r2SCAN+rVV10 run on cluster of 6 titanium atoms on a silanized, (101)-oriented α-cristobalite SiO2 substrate with 2.4 trimethylsilyloxy and 2.4 OH groups per square nanometre, lowest heaped or upright form (remark: may include a change of the surface itself; an atom lies within the surface; the program warned about an electronic state; the heaped form may be barely stable, or a saddle) finished: r_min(Ti-Ti) within the cluster = 2.34 Å, d_min to surface H = 2.19 Å, cluster net spin magnetic moment from Hirshfeld analysis = 1.9 μB, adhesion energy relative to the free cluster frozen in its supported geometry (positive = bound) = 1.99 eV